Calculated properties

When Ba4Ga5AlO12Te (I-4) is calculated with r²SCAN, the K0 is 78 GPa. When O7Te2Y2 (P42/ncm) is calculated with r²SCAN, the K0 is 110 GPa. We ran r²SCAN on N3Sc2Ti (Immm) and found that its K0 is 239 GPa. When AgPb3 (P4/mmm) is calculated with r2SCAN+rVV10, the K0 is 54 GPa. We ran r²SCAN on CdIn (I41md) and found that its K0 is 44 GPa. We ran r2SCAN+rVV10 on CuHf5ScTe2 (Amm2) and found that its K0 is 121 GPa. When AgCuS4Sb2 (P21/m) is calculated with r²SCAN, the K0 is 43 GPa. We ran r²SCAN on O5SrTi2 (Cmcm) and found that its K0 is 148 GPa. We ran r²SCAN on Rb2GeH2 (P-1) and found that its K0 is 5 GPa. When Ca3SnTe4 (Pm-3m) is calculated with r²SCAN, the K0 is 42 GPa. When Zr2C (P42/mnm) is calculated with r²SCAN, the K0 is 162 GPa. We ran r²SCAN on Ge5N8Zn2 (P-42m) and found that its K0 is 178 GPa. We ran r²SCAN on BiO4V (P21/c) and found that its K0 is 57 GPa. In the lab, BiO4V (C2/c) shows a bulk modulus of 150 GPa. We ran r2SCAN+rVV10 on NaSbSe2 (R-3m) and found that its K0 is 42 GPa. When BSZr2 (P63/mmc) is calculated with GGA-PBEsol, the K0 is 155 GPa. We ran r²SCAN on Au6BaIn4 (P-6) and found that its K0 is 76 GPa.